compound	space group	theory	zz component of the Au electric-field-gradient tensor in its principal axis system [×10²¹ V/m²]	EFG asymmetry (Au)	Au quadrupolar coupling constant CQ (absolute value) [MHz]	frequency of the uppermost Au NQR line [MHz]
YAu₂Sn	P6₃/mmc	r²SCAN	-4.94	0.00	65.3	32.7